DFT results

In$_5$Zr$_6$Hf (#10) by r²SCAN => bulk modulus 100 GPa
ZnAg$_4$Y$_5$ (#123) by r²SCAN => bulk modulus 71 GPa
ZnZrNb2O8 (P2) by r²SCAN => bulk modulus 166 GPa
PtRu$_2$Sc$_3$ (#123) by r²SCAN => bulk modulus 154 GPa